DFT results

At the HSE06 level, interstitial Ru in wurtzite GaN (P63mc) (net spin 1 μB at charge +1 and 0 μB at charge 0, in a metastable form at charge 0) (remark: one charge is never the lowest (negative U); one charge would lose its carrier to a band; the carrier changes its orbital on the way; from an extrapolated curve; such barriers missed their lab check, and real ones can be far lower) shows a Marcus barrier for electron capture in charge state +1 of 0.32 eV, a classical thermal barrier for hole capture from the 1D configuration-coordinate model, starting charge state 0 of 1.42 eV and a ΔEb for h⁺ capture (Marcus), initial charge state 0 of 0.82 eV.
At the r2SCAN level, a Co-on-Zr substitution in monoclinic zirconia (P2_1/c, No. 14) (net spin 4 μB at charge -1 and 3 μB at charge -2) (remark: such barriers missed their lab check, and real ones can be far lower) shows a Marcus barrier for electron capture in charge state -1 of 0.78 eV.
At the r2SCAN level, a vanadium-on-Hf substitution in monoclinic hafnium oxide (P2_1/c, No. 14) (net spin 1 μB at charge 0 and 2 μB at charge -1) (remark: the host also self-traps holes; such barriers missed their lab check, and real ones can be far lower) shows a ΔEb for h⁺ capture (Marcus), initial charge state -1 of 0.29 eV.
At the HISS level, a Hg-on-Si substitution in alpha-quartz silica (net spin 1 μB at charge -1 and 0 μB at charge -2, in a metastable form at charge -1) (remark: one vibration describes it poorly; such barriers missed their lab check, and real ones can be far lower) shows a ΔEb for h⁺ capture (Marcus), initial charge state -2 of 1.98 eV.
According to HISS, interstitial C in 4H-SiC (P63mc) (net spin 1 μB at charge +1 and 2 μB at charge 0) (remark: the spin is unsure; such barriers missed their lab check, and real ones can be far lower) has a Marcus barrier for electron capture in charge state +1 of 0.99 eV, a classical thermal barrier for hole capture from the 1D configuration-coordinate model, starting charge state 0 of 0.96 eV and a ΔEb for h⁺ capture (Marcus), initial charge state 0 of 0.73 eV.
According to DD-r²SCAN, Sb on Si's site in β-Si3N4 (P63/m) (net spin 1 μB at charge 0 and 0 μB at charge -1, in a metastable form at charge 0) (remark: it has rearranged away from the named sites; one charge is never the lowest (negative U); such barriers missed their lab check, and real ones can be far lower) has a ΔEb for h⁺ capture (Marcus), initial charge state -1 of 0.47 eV.
At the r2SCAN level, a Hf-on-In substitution neighboring an O vacancy defect in IGZO (InGaZnO4) (P2/m, No. 10) (with its cations ordered, on the In site with 6 O neighbours at a mean 2.19 Å and the O site with 1 Ga + 3 In neighbours at a mean 2.15 Å, net spin 1 μB at charge +2 and 0 μB at charge +1, in a metastable form at charge +1) (remark: one charge is never the lowest (negative U); the pair isn't bound at some charges; from an extrapolated curve; such barriers missed their lab check, and real ones can be far lower) shows a Marcus barrier for electron capture in charge state +2 of 0.11 eV and a ΔEb for h⁺ capture (Marcus), initial charge state +1 of 0.20 eV.
According to HISS, the Cl interstitial in diamond cubic silicon (Fd-3m, No. 227) (net spin 0 μB at charge +1 and 1 μB at charge 0) (remark: depends on the cell's size; such barriers missed their lab check, and real ones can be far lower) has a Marcus barrier for electron capture in charge state +1 of 0.01 eV.
At the HSE06 level, the Ir interstitial in α-alumina (net spin 0 μB at charge +1 and 1 μB at charge 0) (remark: one charge is never the lowest (negative U); such barriers missed their lab check, and real ones can be far lower) shows a Marcus barrier for electron capture in charge state +1 of 0.03 eV, a classical thermal barrier for hole capture from the 1D configuration-coordinate model, starting charge state 0 of 2.39 eV and a ΔEb for h⁺ capture (Marcus), initial charge state 0 of 1.38 eV.
According to HISS, Cu on Ga's site in beta-Ga2O3 (C2/m) (on the Ga site with 6 O neighbours at a mean 2.00 Å, net spin 2 μB at charge 0 and 1 μB at charge -1) (remark: such barriers missed their lab check, and real ones can be far lower) has a Marcus barrier for electron capture in charge state 0 of 0.93 eV.
At the HSE06 level, a Ge vacancy defect in zinc-blende Si0.5Ge0.5 (an ordered alloy, net spin 0 μB at charge 0 and 1 μB at charge -1) (remark: the same atoms are lower as another defect; the spin is unsure; such barriers missed their lab check, and real ones can be far lower) shows a Marcus barrier for electron capture in charge state 0 of 0.22 eV and a ΔEb for h⁺ capture (Marcus), initial charge state -1 of 0.16 eV.
At the HISS level, a Mn-on-La substitution in hexagonal lanthanum oxide (net spin 3 μB at charge +1 and 4 μB at charge 0, in a metastable form at charge +1) (remark: one charge is never the lowest (negative U); may be a broken-symmetry spin state; the host also self-traps holes; such barriers missed their lab check, and real ones can be far lower) shows a ΔEb for h⁺ capture (Marcus), initial charge state 0 of 0.00 eV.
According to r2SCAN, a C-on-N substitution in w-aluminum nitride (net spin 2 μB at charge +1 and 1 μB at charge 0) (remark: from an extrapolated curve; such barriers missed their lab check, and real ones can be far lower) has a ΔEb for h⁺ capture (Marcus), initial charge state 0 of 0.06 eV.
According to HISS, a Pt-on-Ga substitution in zinc-blende gallium arsenide (net spin 1 μB at charge 0 and 0 μB at charge -1) (remark: the spin is unsure; a lower electronic state was found; such barriers missed their lab check, and real ones can be far lower) has a Marcus barrier for electron capture in charge state 0 of 0.69 eV and a ΔEb for h⁺ capture (Marcus), initial charge state -1 of 0.51 eV.
According to HSE06, C on Ge's site next to a vacancy of Ge in diamond-cubic Ge (Fd-3m) (net spin 2 μB at charge -2 and 1 μB at charge -3) (remark: the spin is unsure; less sure for a partly filled level; depends on the cell's size; such barriers missed their lab check, and real ones can be far lower) has a Marcus barrier for electron capture in charge state -2 of 0.06 eV and a ΔEb for h⁺ capture (Marcus), initial charge state -3 of 1.27 eV.